formula, symmetry, method, color coordinate L*, color coordinate a*, yellowness (b*), "CIE 1976 a,b chroma"
In3Ga12Al intermetallic, No. 123, DFT-r2SCAN, 96, 0.00, 0.00, 0.00